Simulation summary

pristine RuO2(110), ordered monolayer of the carboxylic acid C9H18O2 (R-COOH → RCOO* + H*, R = octyl, H* on a surface anion), 3.4 molecules per square nanometre, with 2 in the computational cell / rev-vdW-DF2 (remark: this kind of calculation missed its lab check; r2SCAN+rVV10's magnetism here may be an artefact; such changes were mostly too negative; without spin, though the layer may be magnetic) / change in work function on coating: -0.85 eV
pristine GaN(10-10), ordered monolayer of the phosphonic acid C11H26NO3P (R-PO(OH)2 → RPO3H* + H*, R = 11-aminoundecyl, H* on a surface anion), 4.06 molecules per square nanometre, with 2 in the computational cell / r²SCAN+rVV10 on rev-vdW-DF2 geometries (remark: this kind of calculation missed its lab check; such changes were mostly too negative; protons moved, so the layer isn't quite the equation's product) / change in work function on coating (the step in the vacuum level, with no band bending): 0.37 eV